Simulation summary

Mg3B4O in P-3m1 by DFT (r2SCAN) => B0 155 GPa
lead pyrotantalate in Cmc2_1 by DFT (r2SCAN) => B0 104 GPa
Cs2GaAlSe4 in C2 by DFT (r2SCAN) => B0 14 GPa
Lu4SiAsSe2 in I-4m2 by DFT (PBEsol) => B0 84 GPa